First-principles data

r²SCAN predicts that RbLiBeF₄ in P6₃ has a calculated energy gap of 7.8 eV. PBE predicts that V₅C₄P in P6₃/mmc (without spin polarization) has a calculated energy gap of 0.0 eV. HSE06 gives HgAu₂O₂ in P4₁2₁2 a calculated energy gap of 0.5 eV. HSE06+D3 gives SrCu₂Se₂ in Pnnm a calculated energy gap of 1.5 eV. HSE06 predicts that ordered Sr₀.₂Ca₀.₈O in R3̄m has a calculated energy gap of 5.1 eV. r²SCAN gives CsTl3F4 in Cm a calculated energy gap of 3.8 eV. HSEsol predicts that Be₇Se₄S₃ in R3 has a calculated energy gap of 3.5 eV. PBEsol predicts that LiRu₃Si₂ in I4/mmm has a calculated energy gap of 0.0 eV. PBE gives RbNd₂CuS₄ in Cmcm (remark: 4f levels left out) a calculated energy gap of 0.9 eV. DD-RSH-CAM with spin-orbit coupling gives SnBr2 in Pnma a calculated energy gap of 3.6 eV. When it is measured, the band gap is 3.4 eV. HSE06 gives Lu₂HgF₈ in C2/m a calculated energy gap of 5.2 eV. DD-r2SCANH with spin-orbit coupling predicts that ordered Cs₀.₅Rb₀.₅F in R3̄m has a calculated energy gap of 10.6 eV. HSE06 predicts that K₂CdSnTe₄ in I4̄2m has a calculated energy gap of 1.5 eV. r²SCAN gives CaFe₂S₄ in I422 a calculated energy gap of 1.1 eV. GW (G0W0 from r2SCAN) gives Cs₂HgGeTe₄ in I4̄2m (start: r²SCAN) a calculated energy gap of 1.6 eV. HSE06 predicts that Rb₂PdSb₂ in Cmcm has a calculated energy gap of 1.3 eV. r2SCANh gives CsAgTeO₃ in P1 a calculated energy gap of 3.8 eV. HSE06 predicts that BaCuP in P6₃/mmc has a calculated energy gap of 0.3 eV. HSE06 predicts that Rb3TaS4 in I-43m has a calculated energy gap of 3.6 eV. r²SCAN gives Ca₄Mg₄Co₃H₁₉ in R3m a calculated energy gap of 0.7 eV. evGW0 gives zircon-type TaBO₄ a calculated energy gap of 5.7 eV. PBE predicts that WCr₂MnB₄ in Imm2 has a calculated energy gap of 0.0 eV. HSE06 gives BaSrScNbO₆ in F4̄3m a calculated energy gap of 4.3 eV. HSE06 gives ordered InSb₀.₂₅P₀.₇₅ in P4̄m2 a calculated energy gap of 0.5 eV. r2SCAN+rVV10 predicts that CuNi₄O₅ in C2/m has a calculated energy gap of 0.8 eV. PBE gives Y₂Fe₂Ni₁₅ in R3̄m a calculated energy gap of 0.0 eV. r2SCAN+rVV10 predicts that CsRuNb₂S₃ in Pm has a calculated energy gap of 0.2 eV. PBE predicts that Ca₂Mn₂NiSb₄ in P4mm has a calculated energy gap of 0.0 eV. PBE gives CaIr₂B in P6₂22 a calculated energy gap of 0.0 eV. HSE06 gives KLiTe in P6₃/mmc a calculated energy gap of 3.2 eV. HSE06 gives CaCl₂ in Fm3̄m a calculated energy gap of 6.3 eV. When CaCl2 (Pnnm) is measured, the band gap is 10.5 eV (single crystal, XPS and quantum yield). DD-r2SCANH with spin-orbit coupling gives Rb₂ScCl₅ in P4/mmm a calculated energy gap of 7.1 eV.